1. Mo3PtS7Te (space group P3m1): HSE06+D3(BJ) computed band gap 0.00 eV
2. HfTe (space group P-6m2), under 2 GPa pressure: HSE computed band gap 0.00 eV
3. VMo4 (space group R-3m): r²SCAN+SOC computed band gap 0.00 eV
4. Mg2Hg2Se3Te (space group P3m1): r²SCAN+D4 computed band gap 0.41 eV
5. BaAu2SiSe4 (space group I222): MS-PBEl computed band gap 1.07 eV
6. Sr2CaSe3 (space group P-3m1), cell parameters taken from Sr2CaS3: DD-RSH-CAM computed band gap 3.16 eV
7. Rb2PtP2 (space group Cmcm), cell parameters taken from Cs2PtP2: SCAN computed band gap 1.06 eV
8. ordered AuMg0.5Zn0.5 (space group P4/mmm): SOGGA computed band gap 0.00 eV